Simulation summary

FeN2 [Pnnm, orthorhombic], (010) face, N-terminated, with Fe beneath by r2SCAN → surface energy 0.76 J m-2
PSSe3Y [P-1, triclinic], (011) face, Se-terminated, with S beneath by r2SCAN+rVV10 → surface energy 0.30 J m-2
Ru4Sn6Y [I-42m, tetragonal], (001) face, terminated by 2 Sn, with 2 Ru beneath by r2SCAN → surface energy 1.54 J m-2
Ba3In2O5Cl2 [I4/mmm], (001) surface, ending in Cl over Ba by r2SCAN → surface energy 0.15 J m-2
CaTaRh2 [P4/mmm], (102) surface, ending in Rh over CaTa by r2SCAN → surface energy 1.54 J m-2
CuSi4Zr4 [C2/m, monoclinic], (112) face, Si-terminated, with ZrSi beneath by r2SCAN → surface energy 1.81 J m-2
PtSSn [Pca21, orthorhombic], (120) face, Pt-terminated, with Sn2S2 beneath by r2SCAN → surface energy 1.34 J m-2
Cs2O4W [Pnma, orthorhombic], (001) face, Cs-terminated, with 2 O beneath by r2SCAN → surface energy 0.20 J m-2